Relaxed structures from a DFT study of the reaction SiH2(g) + Cl* → SiH2Cl* (insertion in a surface bond) at a surface Sn atom next to Ge on Cl-covered Ge(001)-2×1

They can include metastable forms and reference structures, such as a clean host or a free molecule. Learned potentials proposed many of the starting structures, and made any amorphous part.

A slab (Cl16Ge111H34SiSn), relaxed in r2SCAN+rVV10 with the first 64 atoms held:
163
Lattice="16.001 0 0 0 16.001 0 0 0 27.5" pbc="T T F"
H 2 0.829 6
H 6 0.829 6
H 10.001 0.829 6
H 14.001 0.829 6
H 2 3.171 6
H 6 3.171 6
H 10.001 3.171 6
H 14.001 3.171 6
H 2 4.829 6
H 6 4.829 6
H 10.001 4.829 6
H 14.001 4.829 6
H 2 7.171 6
H 6 7.171 6
H 10.001 7.171 6
H 14.001 7.171 6
H 2 8.83 6
H 6 8.83 6
H 10.001 8.83 6
H 14.001 8.83 6
H 2 11.172 6
H 6 11.172 6
H 10.001 11.172 6
H 14.001 11.172 6
H 2 12.83 6
H 6 12.83 6
H 10.001 12.83 6
H 14.001 12.83 6
H 2 15.172 6
H 6 15.172 6
H 10.001 15.172 6
H 14.001 15.172 6
Ge 2 2 7
Ge 6 2 7
Ge 10.001 2 7
Ge 14.001 2 7
Ge 2 6 7
Ge 6 6 7
Ge 10.001 6 7
Ge 14.001 6 7
Ge 2 10.001 7
Ge 6 10.001 7
Ge 10.001 10.001 7
Ge 14.001 10.001 7
Ge 2 14.001 7
Ge 6 14.001 7
Ge 10.001 14.001 7
Ge 14.001 14.001 7
Ge 0 2 8.414
Ge 4 2 8.414
Ge 8.001 2 8.414
Ge 12.001 2 8.414
Ge 0 6 8.414
Ge 4 6 8.414
Ge 8.001 6 8.414
Ge 12.001 6 8.414
Ge 0 10.001 8.414
Ge 4 10.001 8.414
Ge 8.001 10.001 8.414
Ge 12.001 10.001 8.414
Ge 0 14.001 8.414
Ge 4 14.001 8.414
Ge 8.001 14.001 8.414
Ge 12.001 14.001 8.414
Ge 4.022 -0.001 9.818
Ge 7.97 0 9.819
Ge 15.973 0.001 9.823
Ge 4.032 4.004 9.832
Ge 7.98 4.003 9.831
Ge 12.01 4.008 9.843
Ge 15.965 4.001 9.825
Ge 4.026 7.995 9.822
Ge 7.972 7.997 9.826
Ge 12.025 7.991 9.828
Ge 15.971 7.998 9.825
Ge 4.021 12.005 9.812
Ge 7.978 12.003 9.815
Ge 12.042 12.003 9.813
Ge 15.983 12.002 9.819
Ge 12.032 15.995 9.821
Ge 10.016 11.99 11.136
Ge 10 15.995 11.15
Ge 1.999 0.003 11.161
Ge 1.993 3.998 11.159
Ge 9.984 4.028 11.211
Ge 1.999 7.998 11.162
Ge 9.998 7.97 11.171
Ge 2.004 11.995 11.164
Ge 5.993 0.009 11.299
Ge 14.002 0.006 11.312
Ge 6.013 4.012 11.323
Ge 13.994 4.006 11.322
Ge 5.995 8.003 11.307
Ge 14.001 7.986 11.316
Ge 5.993 12.01 11.276
Ge 14.016 12 11.3
Ge 1.998 2.001 12.541
Ge 10.007 1.984 12.529
Ge 1.98 5.996 12.537
Ge 2.015 9.995 12.546
Ge 10.025 9.993 12.501
Ge 2 14 12.533
Ge 10.003 13.983 12.523
Ge 9.948 6.023 12.642
Ge 6.032 10.027 12.718
Ge 14.035 9.999 12.749
Ge 5.987 14.002 12.739
Ge 6 1.998 12.762
Ge 13.99 2.004 12.777
Ge 6.023 6.013 12.796
Ge 13.975 5.997 12.801
Ge 14.013 14 12.757
Ge 8.108 9.787 14.007
Ge 11.945 9.987 14.028
Ge 0.085 2.001 14.084
Ge 3.914 2.003 14.082
Ge 8.097 1.97 14.054
Ge 11.898 2.025 14.094
Ge 0.08 6.004 14.103
Ge 3.909 5.983 14.053
Ge 11.886 6.016 14.147
Ge 0.106 9.993 14.095
Ge 3.956 10.004 14.059
Ge 0.095 14.001 14.083
Ge 3.913 14.006 14.073
Ge 8.064 14.015 14.069
Ge 11.921 14.021 14.062
Ge 8.046 6.017 14.245
Ge 8.792 11.888 14.993
Ge 0.742 0.002 15.338
Ge 3.263 0.003 15.334
Ge 11.27 0.006 15.333
Ge 0.737 3.997 15.343
Ge 3.255 4.002 15.338
Ge 3.296 7.99 15.293
Ge 0.75 12 15.338
Ge 3.275 11.996 15.318
Ge 11.292 11.989 15.259
Ge 8.752 15.984 15.335
Ge 8.684 3.926 15.379
Ge 11.226 3.997 15.405
Ge 0.78 7.998 15.356
Ge 11.411 8.064 15.422
Sn 8.784 7.884 16.023
H 6.039 9.852 16.413
Cl 12.684 8.129 17.164
Cl 7.735 3.536 17.274
Cl 4.069 7.894 17.323
Si 7.2 9.542 17.275
Cl 4.036 12.009 17.346
Cl 11.823 11.965 17.349
Cl 12.082 3.878 17.371
Cl 0.019 3.991 17.37
Cl 3.964 4.008 17.368
Cl 0.23 8.005 17.434
Cl 8.145 11.488 17.398
Cl 0.014 12.002 17.361
Cl 8.018 15.809 17.355
Cl 12.001 15.95 17.355
Cl 0.009 15.995 17.36
Cl 4.009 15.997 17.353
Cl 9.39 6.438 17.884
H 6.862 9.339 18.7
